DFT results

formula	space group	theory	average bond length from Cr to its 14 closest atoms [Å]
W4MnCr7Ge2Si2	Fmm2	DFT-r2SCAN	2.752